Computed values

crystal & symmetry & theory & mean Ti–neighbor distance (5 nearest neighbors) [Å] & mean Hf–neighbor distance (5 nearest neighbors) [Å] \\
\hline
monoclinic ordered Hf$_{0.5}$Ti$_{0.5}$VO$_{4}$ & Pm & PBEsol & 1.894 & 1.999 \\